Calculated properties

monoclinic InO₇ScSi₂ (C2) was studied in DFT (PBE), where its directionally averaged hole effective mass (harmonic mean) equals 2.414 m_0, its modulus of rigidity (Hill average) equals 65.77 GPa, its modulus of elasticity (Hill average) equals 172.7 GPa, its maximum zone-centre vibrational frequency of the computational cell equals 1107 cm^-1, its Poisson's ratio (Voigt–Reuss–Hill average) equals 0.313 and its longitudinal acoustic velocity (polycrystalline average) equals 7.697 km s⁻¹. the monoclinic C₄Hf₂NbTa(010) surface (C2/m) (d_slab = 4.8 Å) was studied in AM05 (remark: doubtful: it includes the strain energy of another functional's geometry), where its surface energy per unit area equals 3.85 J/m^2.